Compound, Space group, System, Theory, Remark, Result
Sc4TiCd5, P4/mmm, biaxially strained by +0.5% in the (110) plane, PBEsol, -, computed Eg 0.00 eV
VSb3S8, R-3m, on the lattice of VSb3Se8, vdW-DF, -, N(E) within ~0.4 eV of EF 0.376 states/eV per atom; spin polarization near the Fermi level 3.20 %; largest local magnetic moment (spin contribution) 1.456 Bohr magnetons
Ta4Ru2NiAl9, P4mm, "-4.5% biaxial strain in (001), no Poisson relaxation", r2SCAN, -, avg. NN distance rNN 2.623 Å; minimum first-shell coordination distance d_min of Ta 2.603 Å; distance from Ta to its farthest first-shell neighbor 2.842 Å
LiTaS3, Pnma, -, CAM-B3LYP, -, computed Eg 4.09 eV
CdZn5S5Se, P3m1, -, Stillinger-Weber (force field), -, compression modulus 81 GPa
delafossite CuInO2, R-3m, -, optB86b-vdW, doubtful, harmonic average of the effective mass of holes over crystal directions 3.481 m_e
NiZnAs, F-43m, -, PBEsol, -, N(E) within ~0.2 eV of EF 0.399 states/eV per atom; avg. Fermi velocity vF 7.195 10⁵ m/s; G_VRH 31.77 GPa; Hill Young's modulus EH 87.95 GPa; single-crystal elastic constant C11 163.1 GPa; single-crystal elastic constant C12 108.3 GPa
FePtNi4, C2/m, +5.4% [001]/[010] shear strain, PBEsol, -, computed Eg 0.00 eV